DFT results

Q: What does mBEEF give for an Ir-on-Sr substitution (Ir_Sr) (9-fold site) in n = 2 Ruddlesden–Popper Sr3Ti2O7 (sublattice concentration 1/12) (remark: doubtful: it includes the strain energy of another functional's geometry)?
A: The ΔE_sub is 9.0 eV.

Task: estimate the r2SCAN result for the La6RhCo2(11-20) surface (P-31m) (d_slab = 13.9 Å).
Answer: surface energy 0.8 J/m^2

Task: estimate the LDA result for the Cs2PtF4Cl2(100) surface (I4/mmm) (d_slab = 7.0 Å) (remark: doubtful: it includes the strain energy of another functional's geometry).
Answer: surface energy 0.2 J/m^2

Q: What does r2SCAN give for the CaNiGa2(110) surface (Cmcm) (d_slab = 7.4 Å)?
A: The E_vac − EF is 4.0 eV.

Q: What does r2SCAN give for the (11-20) surface of YCuSi (P-6m2) (12.2 Å film)?
A: The surface energy is 1.7 J/m^2.

Q: What does LDA give for the (001) surface of MnFe2 (Fmmm) (6.0 Å film)?
A: The calculated energy gap is 0.0 eV.

Q: What does PBEsol give for the (001) surface of MoPt6Ni5 (Immm) (5.7 Å film) (remark: doubtful)?
A: The magnetization M is 0.1 μB/atom.

Task: estimate the rev-vdW-DF2 result for the YZn2Ge2(110) surface (Cmcm) (d_slab = 7.8 Å).
Answer: E_vac − EF 4.2 eV

Task: estimate the r2SCAN result for the (100) surface of Zn2ZrGe2 (Cmcm) (7.6 Å film).
Answer: E_vac − EF 4.6 eV

Task: estimate the r2SCAN result for the Sc2In3(110) surface (P4/m) (d_slab = 10.0 Å).
Answer: mean nearest-neighbour (NN) spacing 3.004 angstrom, vertical distance between the film's topmost and bottommost nuclei 9.035 angstrom and separation of the closest pair of atoms 2.968 angstrom

Q: What does r2SCAN give for a neutral vacancy on the Sc sublattice (V_Sc) in Sc2HfIn3 (P4/mmm) (24-atom cell, chemical potentials of the pure elements)?
A: The formation energy E_f is 1.2 eV.

Task: estimate the HSEsol result for a nanosheet of CaS2C2O6F6 (R-3) (1 monolayer).
Answer: ionization energy 9.4 eV

Task: estimate the HSE06 result for a Cu-on-Ni substitution (Cu_Ni) in Ni2Mn3O8 (C2/m) (sublattice concentration 1/8).
Answer: ΔE_sub 1.7 eV

Task: estimate the SevenNet-l3i5 (machine-learned potential) result for Ba3Ti2O6 (I4/mmm).
Answer: average volume per atom 16 A^3/atom

Q: What does vdW-DF-cx give for a neutral Zn antisite on the Hg site (Zn_Hg) (site 1 of 2) in CdHgZnTe3 (P3m1) (36-atom cell, chemical potentials of the pure elements) (remark: doubtful: it includes the strain energy of another functional's geometry)?
A: The formation energy E_f is -0.4 eV.

Task: estimate the r2SCAN result for the CsAuTe2Se(100) surface (C2/c) (d_slab = 9.7 Å).
Answer: conduction band minimum below the vacuum level 4.1 eV

Task: estimate the SOGGA result for a neutral vacancy on the Ga sublattice (V_Ga) (site 4 of 5) in a sheet of InGa5TeSe5 (36-atom cell, chemical potentials of the pure elements) (remark: doubtful: it includes the strain energy of another functional's geometry).
Answer: formation energy E_f 3.1 eV

Q: What does r2SCAN+D3(BJ) give for a N-on-S substitution (N_S) (site 2 of 3) in TaSnS3Se (P3m1) (sublattice concentration 1/12)?
A: The electronic DOS in a window of about ±0.4 eV centered on the Fermi energy is 0.387 states/eV per atom.

Q: What does r2SCAN give for CoPt4Ni3Si4 (Pm)?
A: The electronic DOS in a window of about ±0.4 eV centered on the Fermi energy is 0.288 states/eV per atom.

Q: What does SOGGA give for the CaPtZn3(110) surface (Cmcm) (d_slab = 5.1 Å)?
A: The E_vac − EF is 3.9 eV.

Task: estimate the r2SCAN result for a Ti-on-vanadium substitution (Ti_V) in VMoPtNi (Pmmm) (sublattice concentration 1/8).
Answer: electronic DOS in a window of about ±0.4 eV centered on the Fermi energy 0.808 states/eV per atom

Task: estimate the LDA result for a sheet of CuZnBi (Cmcm) (2 layers) (remark: doubtful).
Answer: E_vac − EF 4.2 eV

Q: What does PBEsol give for the Ba3Ge4(010) surface (Immm) (d_slab = 7.5 Å)?
A: The surface energy is 0.8 J/m^2.

Q: What does r2SCAN give for Mg2Pt5P2 (P4/mmm)?
A: The bulk elastic modulus is 178 GPa.

Q: What does rVV10 give for SiBiTe3 (P-31m)?
A: The lowest optical phonon frequency at Γ (imaginary shown as negative) is 20.17 cm⁻¹.

Task: estimate the HSE06 result for the Sc4RuZn(101) surface (P4/mmm) (d_slab = 12.4 Å).
Answer: E_vac − EF 2.9 eV

In experiments on bulk Mg2SiO4 (forsterite, Pnma), the band gap is 8.7 eV (300 K, normal-incidence specular reflectance).
Q: What does HISS give for the Mg2SiO4(001) surface (Fddd) (d_slab = 10.8 Å)?
A: The calculated energy gap is 6.0 eV.

Q: What does r2SCAN give for Ti3AlN2 (P63/mmc)?
A: The cell length a is 2.980 angstrom and the cell length c is 18.48 angstrom.

Task: estimate the PBEsol result for TaV3Ir2Co4 (Amm2).
Answer: E_form -0.3 eV/atom

Task: estimate the SevenNet-l3i5 (machine-learned potential) result for a neutral vacancy on the P sublattice (V_P) (site 2 of 3) in GaAl5P3As3 (Pmm2) (24-atom cell, chemical potentials of the pure elements).
Answer: formation energy E_f 4.0 eV

Task: estimate the r2SCAN result for a Cu-on-Mg substitution (Cu_Mg) in Sr2MgSO6 (Fm-3m) (sublattice concentration 1/4).
Answer: cell length a 7.541 angstrom, average nearest-neighbor distance at the 6-coordinate dopant site 2.090 angstrom and relative change in volume per atom 0.505 %

Task: estimate the r2SCAN result for the VNbO4(001) surface (C2/m) (d_slab = 12.5 Å).
Answer: magnetization M 0.3 μB/atom